Crystal  Space group  System  Method  Remark  Result
Al3FeRh2  P4/mmm  -  DFT-PBEsol  -  near-Fermi-level density of states (DOS, window half-width ≈ 0.2 eV) 0.562 states/eV per atom; Hill shear modulus 122.8 GPa; aggregate Young's modulus Y (VRH) 307.5 GPa; C11 354.9 GPa; C12 131.0 GPa; C13 133.4 GPa
ZrPt4Pd  Cmcm  (010) surface, 11.9 Å film  DFT-PBEsol  -  near-Fermi-level density of states (DOS, window half-width ≈ 0.2 eV) 0.759 states/eV per atom
Ga2Mg3Pd3  Cmcm  (001) surface plane, film thickness 6.5 Å  DFT-HSE06  doubtful  near-Fermi-level density of states (DOS, window half-width ≈ 0.2 eV) 0.226 states/eV per atom
AgAu2Zn  -  (110)-oriented slab, ca. 10 Å thick  DFT-PBEsol  doubtful  near-Fermi-level density of states (DOS, window half-width ≈ 0.2 eV) 0.236 states/eV per atom